Within HSE, AgBS2 in Cc (at 4 GPa) is found to have a calculated band gap of 1.79 eV. Within GGA-PBEsol, CsKLi2ZrS4 in P2 is found to have a calculated band gap of 2.93 eV. BaPdSiGe2 in I4mm (+1% biaxial strain in the (100) plane) was studied in HSE, where its calculated band gap equals 0.00 eV. Mg2CdSc6In3 in C2/m (+2.4% biaxial strain parallel to (100)) was studied in HISS, where its calculated band gap equals 0.00 eV. Within r²SCAN, Cs2NaSbSe4 in I-42m is found to have a calculated band gap of 2.07 eV. Within r²SCAN+rVV10+SOC, Zn4SSe3 in I-42m (+2% uniaxial strain along [001], other dimensions held) is found to have a calculated band gap of 1.84 eV. SnGe4Si in Cm was studied in HISS, where its calculated band gap equals 0.90 eV. Within HSE, Ca2Mg2SiGe5 in Pm is found to have a calculated band gap of 0.00 eV. zincblende boron phosphide (-1.2% biaxial strain parallel to (111)) was studied in HSE, where its calculated band gap equals 1.97 eV. Measurements on unstrained BP (zinc blende, F-43m) find a band gap of 2.0 eV. NaLiIn2Te4 in I-4 (+1.5% shear strain between [001] and [100]) was studied in HISS, where its calculated band gap equals 2.45 eV. Within r²SCAN+SOC, TaWV2P4 in Fmm2 is found to have a calculated band gap of 0.00 eV. Within GGA-PBEsol, WPt2Ni in I4/mmm (on the lattice of TaPt2Ni) is found to have a calculated band gap of 0.00 eV.